According to DFT (r2SCAN), Eu2Ir2AsP (space group Pmc2_1) has a largest local moment of 6.68 μ_B, a μ_0M of 1.24 T, a magnitude of the spin polarisation of the Fermi-level density of states of 69 % and a lowest energy among non-FM spin configurations, referenced to FM of 2 meV per magnetic atom.
According to DFT (r2SCAN), CuMn2F6 (space group P2_1/c) has a net magnetic moment μ of 0.00 μ_B/atom.
According to hybrid DFT (HSE06), Sr3Mn2As2Te2 (space group R-3m) has a calculated minimum direct energy gap of 2.01 eV.
At the DFT (r2SCAN) level, RaPt2 (space group Fd-3m) shows a theoretical density of 15.31 g/cm^3, an E_hull (compound itself excluded from the hull) of 29 meV/atom, an E_coh of 4.96 eV per atom and a Fermi-level density of states of 0.49 per eV per atom.
According to r2SCANh, LaYI3Cl3 (space group P-6) has a ΔE_f of -2.18 eV per atom.
At the DFT (PBE) level, CeB3C (space group P4/mbm) shows a V/N of 9.8 Å3/atom.
According to r2SCAN+rVV10, BaZn2P2 (space group P-3m1) has a net magnetic moment μ of 0.00 μ_B/atom.
According to r2SCAN+rVV10, CrRuSb4 (space group P2/m) has a ΔE_f of -0.16 eV per atom.